| Crystal | Space group | Functional | Calculated electronic band gap [eV] |
|---|---|---|---|
| BiFrO3 | R-3 | r2SCAN meta-GGA | 1.5 |